* Ta(CH3OH)(CH3O)4N* dissociation into Ta(CH3O)4N* + CH3OH* on the nitrogen-terminated (10-11) surface of ε-TaN: rev-vdW-DF2 (remark: the barrier may be far too high, as the path may not begin at the reactant's lowest pose) TS Ta···O distance (bond cleavage) 2.78 Å, magnitude of the TS imaginary frequency with the slab atoms held fixed 51 cm-1, net QTAIM charge on the adsorbate in the transition state -1.22 e, ZPE(TS) − ZPE(reactant state) -0.06 eV